First-principles data

1. Fe(SeO3)F [P21/c]: r2SCAN+U and HSE06 electronic contribution to the dielectric constant 3.76, lattice contribution to the static dielectric constant 6.73, refraction index 1.94, birefringence 0.204, reflectivity below the band gap 0.102, clamped-ion polarisability 8.87 Å³ per formula unit